Q: What does r2SCAN with HSE06's shift give for amorphous hafnium silicon strontium oxynitride (Hf0.58Si0.3Sr0.12O0.882N0.665) (remark: a learned potential made the glass)?
A: The computed Tauc gap is 3.64 eV and the n at 633 nm is 2.176.

Task: estimate the r2SCAN+rVV10 result for amorphous In0.5Zr0.26Sn0.24Ox (remark: a learned potential made the glass).
Answer: mass per unit volume 6.301 g/cm³, E 117 GPa, mean coordination of the cations 5.90, mean bond length 2.133 Å and formation energy per atom (E_form) -2.28 eV/atom

Task: estimate the r2SCAN with HSE06's shift result for amorphous Zr59Y21Ti20 oxide (remark: a learned potential made the glass).
Answer: computed Tauc gap 4.45 eV and n at 633 nm 2.189

Task: estimate the r2SCAN result for amorphous As29Si12Se36S23 (remark: a learned potential made the glass).
Answer: static dielectric constant 7.63

Q: What does r2SCAN with HSE06's shift give for amorphous Ge31Ga22Te47 (remark: a learned potential made the glass)?
A: The n at 1550 nm is 4.106.

Q: What does r2SCAN give for amorphous Fe–Si–B (69 at.% Fe, 5 at.% Si and 26 at.% B) (remark: a learned potential made the glass)?
A: The mass per unit volume is 7.036 g/cm³, the mean coordination number (MCN) is 12.0, the mean bond length is 2.428 Å and the formation energy per atom (E_form) is -0.0391 eV/atom.

Q: What does r2SCAN give for amorphous Co–B–P (56 at.% Co, 27 at.% B and 17 at.% P) (remark: a learned potential made the glass)?
A: The mass per unit volume is 7.172 g/cm³, the mean coordination number (MCN) is 10.5, the mean bond length is 2.315 Å and the formation energy per atom (E_form) is -0.121 eV/atom.

Task: estimate the r2SCAN result for amorphous Hf0.64Ta0.36Ox (remark: a learned potential made the glass).
Answer: static dielectric constant 19.7

Task: estimate the r2SCAN+rVV10 result for amorphous Ge–Si–Te–Se (46 at.% Ge, 17 at.% Si, 10 at.% Te and 27 at.% Se) (remark: a learned potential made the glass).
Answer: mass per unit volume 4.556 g/cm³, E 44.2 GPa, mean coordination number (MCN) 3.27, mean bond length 2.462 Å and formation energy per atom (E_form) -0.0271 eV/atom

Q: What does r2SCAN give for amorphous silicon yttrium aluminum oxynitride (Si0.77Y0.14Al0.09O1.022N0.575) (remark: a learned potential made the glass)?
A: The formation energy per atom (ΔEf) is -2.295 eV/atom.

Q: What does r2SCAN+rVV10 give for amorphous Sb31As29S30Se10 (remark: a learned potential made the glass)?
A: The mass per unit volume is 4.591 g/cm³, the E is 23.4 GPa, the mean coordination number (MCN) is 2.65, the mean bond length is 2.538 Å and the formation energy per atom (E_form) is -0.0667 eV/atom.

Q: What does r2SCAN give for amorphous Hf0.39Al0.33Y0.28Ox (remark: a learned potential made the glass)?
A: The static dielectric constant is 15.3.